Simulation summary

r²SCAN run on cubic BAs in F-43m, substitutional gadolinium impurity at the boron site (remark: this charge state isn't settled) finished: shortest Gd–As bond length, q = +2 = 2.49 angstrom, magnitude of the Gd displacement from its lattice site for defect charge +2 = 0.91 angstrom, shortest Gd–As bond length, q = +1 = 2.52 angstrom, magnitude of the Gd displacement from its lattice site for defect charge +1 = 0.89 angstrom, shortest Gd–As bond length, q = 0 = 2.46 angstrom, magnitude of the Gd displacement from its lattice site for defect charge 0 = 1.02 angstrom